Computed values

formula, space group, case, functional, remark, result
monoclinic HfO2, -, "Si_Hf-Zr_Hf complex, charge -1, spin 1/2, about C1 symmetry, nucleus: Zr with 7 O at 2.09 to 2.22 Å, part of the defect, 3.33 Å from the atom with the most spin", DD-PBE0 on HSE06 geometries, the isotropic part is numerically unsure by about 3 MHz; the isotropic part lacks core polarization, isotropic hyperfine parameter a for zirconium-91 2.88 MHz
"H/Al3Ti(110) (adatom, Al-terminated surface, preadsorbed F at 15.0 nm⁻²)", -, 1.4 nm² cell, r2SCAN+rVV10//rev-vdW-DF2, the same calculation in rev-vdW-DF2 missed its lab check on clean surfaces; the surface itself rearranges; the layer has a lower arrangement that the search missed; may include a further rebuilding of the surface, H2(g)-referenced formation energy -0.54 eV; adsorption energy relative to that on the clean surface (positive = destabilized) -0.35 eV
Zn(C2H5)2/Ir(111) precovered with hfac at a density of 1.9 nm⁻², -, "1.61 nm² cell, hfac: hexafluoroacetylacetonate", optB88-vdW//rev-vdW-DF2, the same calculation in rev-vdW-DF2 missed its lab check on clean surfaces; an adsorbed state may be short-lived; it may split as it lands; the clean surface's cell may differ in width, adsorption energy relative to that on the clean surface (positive = destabilized) -0.08 eV
Co, Fm-3m, "Cu_Co-C_i pair, 108-site supercell, 1.93 Å apart, sharing 4 host neighbours, C beside 5 Co", r2SCAN, -, local magnetic moment on Cu 0.02 μB; local magnetic moment on C 0.14 μB